HSE06 gives a two-dimensional structure of GeS (at the lattice parameters of GeSe) an ionization potential (IP) of 5.7 eV.

GGA-PBE gives a two-dimensional structure of SbGaSe2Te (remark: doubtful) an ionization potential (IP) of 4.3 eV.

HSE06@PBE gives a two-dimensional structure of HfSTe (biaxial strain ε_∥ = +1.5%) (remark: doubtful) an ionization potential (IP) of 5.7 eV.

HSE06@PBE predicts that a two-dimensional structure of WTe2 has an ionization potential (IP) of 4.8 eV.